Calculated properties

Task: estimate the rev-vdW-DF2 result for the band of the Si-O stretch of OH bonded to Si (the lower in wavenumber of 2 such; one mode per cell) at the reacting site before the step O-H* + O-Hf(C5H5)(NMe2)2* → (O)2Hf(C5H5)(NMe2)* + HNMe2 (earlier: HfCp(NMe2)3 binds at O-H and loses NMe2 as HNMe2) on amorphous SiO2 with 4.1 OH per nm² (1.5 nm² cell) (remark: not checked against measurements; one small patch, and a learned potential made the glass).
Answer: infrared intensity (per cell, field normal to the surface) 1.2 km/mol